First-principles data

| crystal | symmetry | method | remark | bulk modulus [GPa] | experiment |
|---|---|---|---|---|---|
| 2H-Si | - | Tersoff (force field) | - | 99 | Si (Fd-3m): bulk modulus = 97.8 GPa (single crystal, 293 K, from single-crystal elastic constants) |
| Bi2SeSCl2 | Pmc21 | MACE-MPA-0+D3(BJ) (machine-learned potential) | doubtful: it relaxed to a cell whose proportions differ from the given one's by over 8% | 26 | - |
| niobium tungsten molybdenum sulfide NbWMo<sub>2</sub>S<sub>8</sub> | No. 25 | GFN1-xTB (tight binding) | - | 55 | - |
| Hf<sub>3</sub>Ge<sub>3</sub>N<sub>4</sub>O<sub>6</sub> | No. 38 | MACE-MPA-0+D3(BJ) (machine-learned potential) | - | 150 | - |